Calculated properties

Task: estimate the r2SCAN+rVV10 result for the (0 0 1) surface plane of orthorhombic Re3HSe4 (space group Cmcm).
Answer: specific surface energy 0.5 J/m2